{"formula": "Au₂BaPd", "sg": "R3̄m, #166", "xc": "LDA", "density of states within about 0.2 eV of the Fermi level [states/eV per atom]": 0.519, "mean Fermi velocity [10⁵ m/s]": 5.766}
{"formula": "AlMg₃Sc₃Zn₂", "sg": "P6̄2m, #189", "xc": "PBEsol", "remark": "doubtful", "density of states within about 0.2 eV of the Fermi level [states/eV per atom]": 0.743}
{"formula": "L12 GaNi₃", "xc": "LDA (VWN)", "density of states within about 0.2 eV of the Fermi level [states/eV per atom]": 1.157, "mean Fermi velocity [10⁵ m/s]": 2.098, "spin polarisation near the Fermi level [%]": -19.08, "largest spin moment on one atom [μB]": 0.170}
{"formula": "beta-BMo", "sg": "Cmcm, #63", "case": "(010) biaxial strain, ε = +0.5%", "xc": "LAK", "density of states within about 0.2 eV of the Fermi level [states/eV per atom]": 0.425, "mean Fermi velocity [10⁵ m/s]": 6.000, "energy relative to the unstrained cell [meV/atom]": 0.824, "mean in-plane stress, positive in tension [GPa]": 2.650}
{"formula": "SrNiSn3", "sg": "I4mm", "xc": "HISS+SOC", "density of states within about 0.2 eV of the Fermi level [states/eV per atom]": 0.260}
{"formula": "FeGeLa₃", "sg": "P4mm, #99", "case": "with the lattice vectors of La₃FeSn", "xc": "PBEsol", "density of states within about 0.2 eV of the Fermi level [states/eV per atom]": 0.553}
{"formula": "CaSnZn", "sg": "P6₃mc, #186", "case": "at a pressure of 0.5 GPa", "xc": "PBEsol", "density of states within about 0.2 eV of the Fermi level [states/eV per atom]": 0.121}
{"formula": "Al₂B", "sg": "P6₃/mmc, #194", "xc": "rVV10", "remark": "doubtful", "density of states within about 0.2 eV of the Fermi level [states/eV per atom]": 0.402}
{"formula": "TiPt2", "sg": "I4/mmm", "case": "on the lattice of HfPt2", "xc": "LDA (VWN)", "density of states within about 0.2 eV of the Fermi level [states/eV per atom]": 0.856, "mean Fermi velocity [10⁵ m/s]": 2.668}
{"formula": "InLa", "sg": "Cmcm, #63", "xc": "r2SCAN", "density of states within about 0.2 eV of the Fermi level [states/eV per atom]": 0.932, "mean Fermi velocity [10⁵ m/s]": 2.155, "Drude plasma energy (mean over directions) [eV]": 1.806, "resistivity times mean free path, ρλ (mean over directions) [10⁻¹⁶ Ω m²]": 38.59}
{"formula": "Ag4Al3", "sg": "Immm", "case": "+2% biaxial strain in the (001) plane", "xc": "HSE06", "density of states within about 0.2 eV of the Fermi level [states/eV per atom]": 0.243, "energy relative to the unstrained cell [meV/atom]": 4.887, "mean in-plane stress, positive in tension [GPa]": 2.332}
{"formula": "AuNiYZn", "sg": "R3m, #160", "case": "(0001) biaxial strain, ε = +2.25%", "xc": "MS-PBEl", "density of states within about 0.2 eV of the Fermi level [states/eV per atom]": 0.576, "mean Fermi velocity [10⁵ m/s]": 5.437, "energy relative to the unstrained cell [meV/atom]": 10.31, "mean in-plane stress, positive in tension [GPa]": 3.778}